DFT results

compound	system	functional	remark	result
bond cleavage in CH$_{3}$CH(CH$_{3}$)OH* to yield CH$_{3}$CH(CH$_{3}$)O* and H* on Mo(110) with an acetylacetonate adlayer of 2.3 ligands nm⁻²	1.75 nm² cell, acac: acetylacetonate	r2SCAN+rVV10//rev-vdW-DF2	the same calculation in rev-vdW-DF2 missed its lab check on clean surfaces' barriers; the layer has a lower arrangement that the search missed	barrier height from the adsorbed reactant to the transition state 0.27 eV
reaction Ir(CH2CHCHCH2)(Cp)* → Ir(Cp)* + CH2CHCHCH2* on Ir(111) precovered with 7.4 O per nm²	surface cell area 1.61 nm²	optB88-vdW//rev-vdW-DF2	the same calculation in rev-vdW-DF2 missed its lab check on clean surfaces' barriers; DFT didn't follow the whole path	barrier height from the adsorbed reactant to the transition state 0.73 eV; energy of the activated complex relative to the reactant in the gas phase -0.50 eV
bond-breaking step that turns adsorbed SiFI₃ into adsorbed SiI₃ plus fluorine adatom on Co/Si-terminated CoSi₂(110)	-	rev-vdW-DF2	this method missed its lab check; the path may rise further; only an estimate, as no saddle converged; further bonds break past the saddle	barrier height from the adsorbed reactant to the transition state 0.00 eV; energy of the activated complex relative to the reactant in the gas phase -1.04 eV
the reaction NH3* → NH2* + H* on Ru(10-15) precovered with 1.2 dmbd per nm²	1.69 nm² cell, dmbd: 2,3-dimethylbutadiene	rev-vdW-DF2	this method missed its lab check on clean surfaces' barriers	barrier height from the adsorbed reactant to the transition state 0.74 eV; E$_{a}$,rev (from separately adsorbed products) 1.47 eV